Li₆VO₅Cl [#216], ion: Li, by: vacancy, directions: 3 by a learned potential (on structures that it relaxed and DFT didn't) -> MLIP migration energy for three-dimensional vacancy-mediated Li diffusion 0.27 eV
β-Li₃N, ion: Li, by: vacancy, directions: 3 by a learned potential (on structures that it relaxed and DFT didn't) -> MLIP migration energy for three-dimensional vacancy-mediated Li diffusion 0.12 eV